First-principles data

| compound | case | method | remark | result |
|---|---|---|---|---|
| the reaction Ir(MeCp)(cod)* → Ir(cod)* + (MeCp)* on Ir(111) precovered with 0.6 (MeCp) per nm² | 1.61 nm² cell, cod: 1,5-cyclooctadiene | RPBE//rev-vdW-DF2 | the saddle is mainly another motion than the bond's breaking; the reactant is unbound in this method, so this means little | reaction barrier measured from the adsorbed reactant 1.74 eV |
| *CH₃CH₂CH₂CH₂ → *CH₃CH₂CHCH₂ + *H over Ru(0001) | - | optB88-vdW//rev-vdW-DF2 | the same calculation in rev-vdW-DF2 missed its lab check | reaction barrier measured from the adsorbed reactant 0.23 eV |
| *NH₂NH → *NHNH + *H over W(110) | - | optB88-vdW//rev-vdW-DF2 | the same calculation in rev-vdW-DF2 missed its lab check | reaction barrier measured from the adsorbed reactant 1.08 eV |
| reaction Al(C2H5)2(Cp)* → Al(C2H5)(Cp)* + C2H5* on Al/Ir-terminated IrAl(110) | - | RPBE//rev-vdW-DF2 | - | reaction barrier measured from the adsorbed reactant 0.43 eV; transition-state energy referenced to the vapour-phase reactant -0.74 eV |
| the reaction CH3CO* → CH3C* + O* on Ni(111) | - | rev-vdW-DF2 | this method missed its lab check | reaction barrier measured from the adsorbed reactant 0.93 eV |
| reaction Ti(N(CH3)2)Cl* → Ti(N(CH3)2)* + Cl* on Si-terminated C54-TiSi2(111) | - | r2SCAN+rVV10//rev-vdW-DF2 | the same calculation in rev-vdW-DF2 missed its lab check | reaction barrier measured from the adsorbed reactant 0.89 eV |
| elementary step Ti(CH₃CH(CH₂)CH₃)(CH₃)Cl₂* → Ti(CH₃)Cl₂* + CH₃CH(CH₂)CH₃* over γ-TiAl(110) with Al termination | - | r2SCAN+rVV10//rev-vdW-DF2 | the same calculation in rev-vdW-DF2 missed its lab check; the saddle has no imaginary mode on a rigid slab; the energy of spin polarization is rev-vdW-DF2's; the slab's lower magnetic state isn't used | reaction barrier measured from the adsorbed reactant 0.69 eV |
| the reaction Mo((CH3)3CN)2(N(CH3)2)2* → Mo((CH3)3CN)2(N(CH3)2)* + N(CH3)2* on Mo(110) | - | r2SCAN+rVV10//rev-vdW-DF2 | the same calculation in rev-vdW-DF2 missed its lab check | reaction barrier measured from the adsorbed reactant 0.74 eV; transition-state energy referenced to the vapour-phase reactant -4.54 eV |